Calculated properties

PBEsol+DMFT gives V3Mn2Fe in P4/mmm a largest long-lived d-shell local moment in the paramagnetic state of 0.924 μB, a maximum equal-time d-shell moment of 2.014 μB and a quasiparticle mass renormalisation of 1.868. PBEsol+DMFT gives Mo2Ta in Fd-3m a largest long-lived d-shell local moment in the paramagnetic state of 0.090 μB, a maximum equal-time d-shell moment of 1.752 μB and a quasiparticle mass renormalisation of 1.068. PBEsol+DMFT gives a H_O center in MnBaCO3F2 in P63/m (on 1 of 18 sublattice sites) a largest long-lived d-shell local moment in the paramagnetic state of 4.893 μB and a maximum equal-time d-shell moment of 4.903 μB. PBEsol+DMFT predicts that a (100) slab of Al2FeMn in I-4m2 (thickness t = 3.6 Å) has a largest long-lived d-shell local moment in the paramagnetic state of 3.071 μB and a maximum equal-time d-shell moment of 3.320 μB. PBEsol+DMFT predicts that Ti substituting for V in HfVF6 in Fm-3m (1 in 4) has a largest long-lived d-shell local moment in the paramagnetic state of 2.958 μB and a maximum equal-time d-shell moment of 2.985 μB. PBEsol+DMFT gives SrCrNiP2 in I-4m2 a largest long-lived d-shell local moment in the paramagnetic state of 0.688 μB, a maximum equal-time d-shell moment of 2.082 μB and a quasiparticle mass renormalisation of 1.512. PBEsol+DMFT gives a (0001) slab of CuNi3Co2 in P-3m1 (thickness t = 12.1 Å) a largest long-lived d-shell local moment in the paramagnetic state of 1.139 μB, a maximum equal-time d-shell moment of 1.690 μB and a quasiparticle mass renormalisation of 2.825. PBEsol+DMFT predicts that a Cl_S center in Rh2FeS4 in I41/amd (on 1 of 16 sublattice sites) has a largest long-lived d-shell local moment in the paramagnetic state of 1.598 μB and a maximum equal-time d-shell moment of 2.303 μB.